First-principles data

formula & space group & functional & result \\
\hline
C$_{10}$H$_{6}$ClNO & P2$_{1}$/c & r2SCAN+rVV10 & nearest neighbours (C–H) 1.08 Å; nearest neighbours (C–O) 1.22 Å; nearest neighbours (C–N) 1.29 Å; nearest neighbours (C–C) 1.37 Å; nearest neighbours (C–Cl) 1.76 Å \\
Rb$_{3}$Ce$_{3}$HfS$_{8}$ & R$\bar{3}$m & r2SCAN+rVV10 & nearest neighbours (Hf–S) 2.59 Å; nearest neighbours (Ce–S) 2.83 Å; nearest neighbours (Rb–S) 3.32 Å \\